Simulation summary

With DFT (r2SCAN), we obtain for MnP-type iridium monosilicide (wavelength: 633, thickness: 10) a yellowness b* of -6, a chroma C* of 6, a share of sunlight that a flat surface absorbs of 58 %, a transmittance of daylight through a film 10 nm thick of 39 %, a width of the hyperbolic range of photon energy of 0.58 eV and a contrast of the reflectance between polarisations at 633 nm of 15 points.